Calculated properties

Within r2SCAN with spin–orbit coupling, monoclinic CsRb2Tl3Cl6 in C2/m is found to have a spin-orbit-induced spin splitting in the valence band of 0.00 meV, a spin-splitting parameter α of the valence band of 0.00 eV Å, a conduction band spin-splitting energy of 0.00 meV and a conduction-band spin-splitting coefficient α of 0.00 eV Å.
Within r2SCAN with spin–orbit coupling, C5NCl5 in Pc is found to have a spin-orbit-induced spin splitting in the valence band of 0.00 meV and a conduction band spin-splitting energy of 0.00 meV.
triclinic AlPS4 in P-1 was studied in r2SCAN with spin–orbit coupling, where its spin-orbit-induced spin splitting in the valence band equals 0.00 meV, its spin-splitting parameter α of the valence band equals 0.00 eV Å, its conduction band spin-splitting energy equals 0.00 meV and its conduction-band spin-splitting coefficient α equals 0.00 eV Å.
cubic LiScPdSn in F-43m was studied in r2SCAN with spin–orbit coupling, where its spin-orbit-induced spin splitting in the valence band equals 2 meV, its conduction band spin-splitting energy equals 0.00 meV and its conduction-band spin-splitting coefficient α equals 0.12 eV Å.
orthorhombic YBO3 in Ama2 was studied in r2SCAN with spin–orbit coupling, where its spin-orbit-induced spin splitting in the valence band equals 0.00 meV and its conduction band spin-splitting energy equals 0.00 meV.
orthorhombic Rb3LaO3 in Imma was studied in r2SCAN with spin–orbit coupling, where its spin-orbit-induced spin splitting in the valence band equals 0.00 meV, its spin-splitting parameter α of the valence band equals 0.00 eV Å, its conduction band spin-splitting energy equals 0.00 meV and its conduction-band spin-splitting coefficient α equals 0.00 eV Å.
Within r2SCAN with spin–orbit coupling, monoclinic MgSb2Se4 in C2/m is found to have a spin-orbit-induced spin splitting in the valence band of 0.00 meV, a spin-splitting parameter α of the valence band of 0.00 eV Å, a conduction band spin-splitting energy of 0.00 meV and a conduction-band spin-splitting coefficient α of 0.00 eV Å.
K2SrHgCl6 in R3 was studied in r2SCAN with spin–orbit coupling, where its spin-orbit-induced spin splitting in the valence band equals 0.00 meV and its conduction band spin-splitting energy equals 0.00 meV.